Computed values

1. CdHgSSe in P3m1, (11-20) surface, 6.3 Å film: DFT (LDA) ⟨d_NN⟩ 2.492 Å, film thickness measured between the outermost atomic centers 4.653 Å, shortest nearest-neighbor distance 2.423 Å
2. orthorhombic ordered In0.5Al0.5As0.5Sb0.5 in P2221, #17, (110)-oriented surface, 13.1 Å thick layer: DFT-PBE ⟨d_NN⟩ 2.594 Å, film thickness measured between the outermost atomic centers 11.88 Å, shortest nearest-neighbor distance 2.471 Å
3. tetragonal ordered Hf0.5Ti0.5O2 in I-4m2, #119, (100)-oriented surface, 5.8 Å thick layer: DFT (LDA) ⟨d_NN⟩ 1.876 Å, film thickness measured between the outermost atomic centers 4.756 Å, shortest nearest-neighbor distance 1.734 Å
4. MgZn2Te3 in P3m1, (11-20) surface, 4.4 Å film: DFT-r2SCAN ⟨d_NN⟩ 2.597 Å, film thickness measured between the outermost atomic centers 2.872 Å, shortest nearest-neighbor distance 2.566 Å
5. CdHg4ZnSe6 in Cm, (010) surface, 19.2 Å film: DFT-PBEsol ⟨d_NN⟩ 2.549 Å, film thickness measured between the outermost atomic centers 17.61 Å, shortest nearest-neighbor distance 2.419 Å
6. wurtzite MgO in P63mc, (10-10) surface, 11.4 Å film: DFT-PBEsol ⟨d_NN⟩ 1.934 Å, film thickness measured between the outermost atomic centers 9.395 Å, shortest nearest-neighbor distance 1.887 Å
7. In-Bi compound InBi, thin (100)-oriented layer, ~12 Å thick, outermost Bi replaced by As: DFT-PBEsol ⟨d_NN⟩ 2.873 Å, z_max − z_min of the atomic positions 9.329 Å, shortest interatomic distance between a substituted site and the remainder of the film 2.719 Å
8. monoclinic manganese iron boride MnFeB8 in P2/m, #10, (110)-oriented surface, 7.5 Å thick layer: DFT-PBE ⟨d_NN⟩ 1.737 Å, film thickness measured between the outermost atomic centers 6.093 Å, shortest nearest-neighbor distance 1.628 Å
9. orthorhombic Ta-W compound TaW in Cmmm, #65, (010)-oriented surface, 13.8 Å thick layer: DFT-PBE ⟨d_NN⟩ 2.765 Å, film thickness measured between the outermost atomic centers 11.55 Å, shortest nearest-neighbor distance 2.701 Å
10. W in Im-3m, (110) surface, 11.3 Å film: DFT-PBE ⟨d_NN⟩ 2.702 Å, film thickness measured between the outermost atomic centers 8.842 Å, shortest nearest-neighbor distance 2.688 Å
11. trigonal ScGe2SbS5 in P3m1, #156, 2D form, 1-layer: rVV10 ⟨d_NN⟩ 2.674 Å, z_max − z_min of the atomic positions 12.63 Å, a-axis length 3.869 Å
12. Hf3Zr2S9Se in Cm, sheet, 1 layer: r2SCAN+D3(BJ) ⟨d_NN⟩ 2.554 Å, z_max − z_min of the atomic positions 3.112 Å, a-axis length 3.668 Å, unit-cell parameter b 31.73 Å
13. Pt3S2Se4 in C2/m, sheet, 2 layers: PBE+D3(BJ) ⟨d_NN⟩ 2.458 Å, z_max − z_min of the atomic positions 7.604 Å, average spacing between adjacent layers 4.930 Å
14. monoclinic ruthenium arsenide RuAs4 in P21/c, #14, (010)-oriented surface, 10.2 Å thick layer: DFT-r2SCAN ⟨d_NN⟩ 2.422 Å, film thickness measured between the outermost atomic centers 9.573 Å, shortest nearest-neighbor distance 2.351 Å
15. LiSi2N3, thin (110)-oriented layer, thickness ≈ 9 Å, indices referred to the ordered cell, Na substituted for the outermost Li: DFT-PBE ⟨d_NN⟩ 1.787 Å, z_max − z_min of the atomic positions 8.743 Å, shortest interatomic distance between a substituted site and the remainder of the film 2.399 Å
16. trigonal manganese iron selenide MnFeSe2 in P-3m1, #164, (11-20)-oriented surface, 5.7 Å thick layer: DFT-PBE ⟨d_NN⟩ 2.401 Å, film thickness measured between the outermost atomic centers 4.096 Å, shortest nearest-neighbor distance 2.316 Å